La2PtGe (Amm2) was studied in r²SCAN, where its signed distance to the hull of all other phases (positive above) equals 29 meV/atom and its N(E_F) equals 0.39 per eV per atom.
GaAs with 15% GaP, doped with 10^19.2 cm⁻³ Mg, grown at 725 °C with anion share 0 and 10^−1.5 bar of hydrogen, annealed at 375 °C was studied in VASP (PBEsol with hybrid band edges), where its log₁₀ of the valence-band hole concentration in cm⁻³ equals 18.29, its base-10 logarithm of the equilibrium solubility in cm⁻³ equals 17.98 and its dopant supersaturation equals 0.261 eV.